HSE06 predicts that Sb<sub>N</sub> (site 6 of 8) in YScN<sub>2</sub> in Pmm2 (1 out of 16) has a calculated widest gap in the density of states around E<sub>F</sub> of 0.459 eV and a calculated E<sub>gap</sub> (HOMO-LUMO) of 0.459 eV.
PBEsol+DMFT predicts that the (100) surface of ScNiCu in Cmcm (3.9 Å film) has a calculated VBM–CBM gap of 0.00 eV.
HSE06 predicts that the (10-10) surface of ScPt<sub>3</sub>Al<sub>2</sub> in P6<sub>3</sub>/mmc (7.4 Å thick layer) has an average DOS within approximately ±0.2 eV of the Fermi level of 0.575 states/eV per atom.
PBEsol gives the (100) surface of SrPd<sub>2</sub>P<sub>4</sub> in I4/mmm (6.9 Å thick layer) a work function Φ of 4.34 eV.
r2SCAN+SOC predicts that Nb<sub>3</sub>TiC<sub>2</sub>Ge<sub>2</sub> in P3m1 has an average DOS within approximately ±0.2 eV of the Fermi level of 0.462 states/eV per atom.
rev-vdW-DF2 predicts that the (010) surface of RuPSe in P21/c (11.8 Å film) (remark: doubtful: it includes the strain energy of another functional's geometry) has a specific surface energy of 1.46 J/m^2.
HSE06 predicts that In<sub>2</sub>SeS in P-6m2 has a calculated widest gap in the density of states around E<sub>F</sub> of 1.290 eV and a calculated E<sub>gap</sub> (HOMO-LUMO) of 1.290 eV.
HISS predicts that Zr<sub>Nb</sub> (next to 12 Cr, 3 Nb and 1 W) in Nb<sub>3</sub>WCr<sub>8</sub> in P3m1 (1 out of 9) (remark: doubtful: the cell isn't fully relaxed) has an average DOS within approximately ±0.4 eV of the Fermi level of 0.554 states/eV per atom.
PBEsol+SOC predicts that TbNi4Au in F-43m has an average DOS within approximately ±0.4 eV of the Fermi level of 1.793 states/eV per atom, a maximum local spin moment of 5.840 μB and a magnitude of the largest atomic orbital magnetic moment of 1.185 μB.
HSE06 predicts that the (110) surface of NbRuRhAl in P4mm (4.2 Å thick layer) has an average DOS within approximately ±0.2 eV of the Fermi level of 0.552 states/eV per atom.
PBEsol gives the (100) surface of In2AlN2As in Imm2 (3.7 Å film) a specific surface energy of 0.66 J/m^2.
LDA predicts that HfZr<sub>4</sub>TiN<sub>6</sub> in P4mm has an average DOS within approximately ±0.4 eV of the Fermi level of 0.356 states/eV per atom.
PBEsol predicts that the (110) surface of CrIrAl<sub>2</sub> in Fm-3m (4.2 Å thick layer) has an average DOS within approximately ±0.2 eV of the Fermi level of 0.613 states/eV per atom, a spin polarization near E<sub>F</sub> of 11.74 % and a maximum local spin moment of 3.428 μB.
MACE-MPA-0 (machine-learned potential) gives VMoTaO<sub>6</sub> in P-42<sub>1</sub>m (remark: doubtful: it relaxed to a cell whose proportions differ from the given one's by over 8%) a bulk elastic modulus of 192 GPa.
PBEsol predicts that the (101) surface of Ta<sub>2</sub>Mo<sub>5</sub> in I4/mmm (9.4 Å thick layer) has an average DOS within approximately ±0.2 eV of the Fermi level of 1.028 states/eV per atom.
PBEsol predicts that HfZnGa<sub>2</sub> in P4/mmm has an average DOS within approximately ±0.4 eV of the Fermi level of 0.266 states/eV per atom.